DFT results

According to HSEsol, orthorhombic LiCu3SiTe4 [P222_1, #17] has a V/N of 23.3 Å^3/atom. At the r2SCAN+D4 level, monoclinic C16H8N4Se [P2_1, #4] shows an E_form of 0.14 eV/atom. According to r2SCAN+rVV10, monoclinic CBi [P2_1/c, #14] has a V/N of 21.9 Å^3/atom. At the hybrid DFT (HSE06) level, Zn2InAsN4 [Pmn21] shows a calculated lowest direct bandgap of 2.28 eV. At the DFT (r2SCAN) level, orthorhombic BaYO(BO3) [Pnma, #62] shows an E_form of -3.25 eV/atom. At the r2SCAN+rVV10 level, monoclinic In2SiTe5 [C2, #5] shows a calculated density of 5.39 g/cm^3, an energy above the lowest-energy combination of other phases of 58 meV per atom and a cohesive energy of 3.09 eV/atom. At the DFT (r2SCAN) level, orthorhombic La2Cr2B3 [Pmma, #51] shows a calculated density of 5.16 g/cm^3, an energy above the lowest-energy combination of other phases of 409 meV per atom, a cohesive energy of 4.72 eV/atom and a density of states at the Fermi level of 0.37 per eV per atom. According to r2SCAN+rVV10, In3NbS6 [P21/m] has an E_form of -0.91 eV/atom. At the DFT (PBEsol) level, the (110) surface of zinc-blende MnN [F-43m] (no spin) shows a work function of 5.05 eV. According to DFT (r2SCAN), a (310)-oriented surface of monoclinic Co2RuBe3 [C2/m, #12] has a work function of 4.81 eV. At the DFT (r2SCAN) level, monoclinic VCrGe2 [P2_1/m, #11] shows a calculated density of 6.63 g/cm^3, an energy above the lowest-energy combination of other phases of 112 meV per atom, a cohesive energy of 4.04 eV/atom and a density of states at the Fermi level of 0.27 per eV per atom. According to r2SCAN+U, triclinic YNiNbO5 [P-1, #2] has a magnetisation μ0M of 0.00 T and a FM stabilisation energy against the most favourable competing order of -50 meV per magnetic atom.